Task: estimate the DFT-r2SCAN result for Sc3Zr3IrTe2 in P-62m.
Answer: wavelength (dip in reflectance) 400 nm and reflectance (dip in reflectance) 41 %

Q: What does r²SCAN+rVV10 give for Bi2Sb2Te3 in R-3m?
A: The interband ε2 (3 eV) is 12 and the interband ε2 (5 eV) is 2.8.